Compound	Space group	System	Theory	Remark	Result	experimental value
Ge3Si3N8	P3	neutral H interstitial, 28-atom cell	DFT (LDA)	-	calculated maximum gap around the Fermi energy 2.545 eV; calculated E_LUMO − E_HOMO 0.000 eV	-
monoclinic Sn2HfGeSi2N8	Pm	neutral vacant N site (Va(N)) (site 5 of 8), cell size N_atoms = 28	DFT (LDA)	-	calculated maximum gap around the Fermi energy 0.528 eV; calculated E_LUMO − E_HOMO 0.000 eV	-
Mg2CdZn3O6	P3m1	neutral Cd-on-Mg antisite (site 1 of 2), 36-atom cell	HSE06@PBE	-	calculated maximum gap around the Fermi energy 1.946 eV; calculated E_LUMO − E_HOMO 1.946 eV	-
GeSi5N8	I-4	B substituting for Si (site 2 of 2), 1 in 10	revTPSS	-	calculated maximum gap around the Fermi energy 3.467 eV; calculated E_LUMO − E_HOMO 0.000 eV	-
AlGa3P4	P-43m	-	SCAN	-	calculated maximum gap around the Fermi energy 1.888 eV; calculated E_LUMO − E_HOMO 1.888 eV	-
Cd2HgTe3	I-4m2	-	HSE06@PBE	-	calculated maximum gap around the Fermi energy 0.900 eV; calculated E_LUMO − E_HOMO 0.900 eV	-
rutile (TiO2)	-	Ga incorporated on the Ti sublattice (Ga(Ti)), 1 out of 8	DFT (PBEsol)	doubtful	calculated maximum gap around the Fermi energy 1.905 eV	undoped TiO2 (rutile, P42/mnm): band gap 3.05 eV (approximate)
trigonal ScAl2N3	P-3m1	neutral Al antisite on the Sc site (Al(Sc)), cell size N_atoms = 36	r²SCAN0	doubtful	calculated maximum gap around the Fermi energy 4.417 eV	-